DFT results

compound & symmetry & system & method & remark & result \\
\hline
one extra Bi atom in porous carbon-doped silicon oxide (SiCOH) with two methyl groups for each three Si & - & charge state -1, ground-state site in each structural model, averaged over models & DFT-r2SCAN & this method missed its lab check; the glass is a bond-switching model & distance from Bi to its nearest atom 2.32 Å \\
InP & F-43m & Bi on P's site at the P core of the 30° Shockley partial, Burgers vector 1/6⟨112⟩, line along ⟨110⟩, glide plane (111), core structure: glide set, with its core atoms paired along the line, one defect per 16.7 Å of line & DFT-r2SCAN & - & distance from Bi to its nearest atom (in the bulk, charge 0) 2.80 Å; Löwdin charge of Bi (in the bulk, charge 0) -0.04 e; relaxation volume (in the bulk, charge 0) 20.3 Å³ \\
GaAs & F-43m & bismuth on the arsenic sublattice at the As core of a vacancy-type Frank partial, b = 1/3⟨111⟩, line direction ⟨110⟩, stacking fault on (111), lowest-energy core structure found, one defect per 16.0 Å of dislocation line & DFT-r2SCAN & - & distance from Bi to its nearest atom (at the core, charge 0) 2.69 Å; Löwdin charge of Bi (at the core, charge 0) 0.25 e; distance of its best site from the core's centre (charge 0) 1.4 Å; excess Voronoi volume of its best site in the clean core (charge 0) 12.4 % \\